an isolated Mg adatom at the B-type step (triangular microfacet) on Ir(111) was studied in r2SCAN+rVV10, where its first-neighbour Ir distance at the step foot equals 2.68 Å, its QTAIM charge at the foot of the step equals 1.50 e and its Hirshfeld local magnetic moment magnitude at the bottom of the step equals 0.00 Bohr magnetons.